Simulation summary

We ran HSE on monoclinic Ag<sub>2</sub>AlInMgSr (C2/m) and found that its enthalpy of formation is -0.26 eV atom⁻¹.
We ran HSE on hexagonal AsHf<sub>4</sub>N<sub>2</sub>Sn (P-6m2) (remark: doubtful: it includes the strain energy of another functional's geometry) and found that its enthalpy of formation is -1.20 eV atom⁻¹.